Simulation summary

Compound; Symmetry; System; Theory; Remark; Result
wurtzite ZnO; P63mc; In on Zn's site next to a vacancy of Zn, net spin 1 μB at charge 0 and 0 μB at charge -1; DFT-r2SCAN; such values missed their lab check; emission bandwidth at 0 K for electron capture by a center of charge 0 0.31 eV
w-AlN; -; vacancy-carbon pair (VAl–CN), μ_tot(q = +3) = 1 μB, μ_tot(q = +2) = 0 μB; DD-r2SCAN; "it has rearranged away from the named sites; the same atoms are lower as another defect; an unsure charge correction; such values missed their lab check"; emission bandwidth at 0 K for electron capture by a center of charge +3 0.61 eV
monoclinic HfO2; No. 14; oxygen–hafnium divacancy (VO–VHf), 3-fold Hf-coordinated O site, mean distance 2.08 Å, total magnetic moment 0 μB for q = -2 and 1 μB for q = -3, metastable configuration for q = -3; HISS; "the host also self-traps holes; such values missed their lab check"; emission FWHM at 0 K for hole capture in charge state -3 0.56 eV
zinc-blende ZnS; F-43m; Ni on Zn's site, net spin 2 μB at charge 0 and 1 μB at charge -1; DD-r2SCAN; such values missed their lab check; "emission bandwidth at 0 K for electron capture by a center of charge 0 0.20 eV; emission FWHM at 0 K for hole capture in charge state -1 0.20 eV"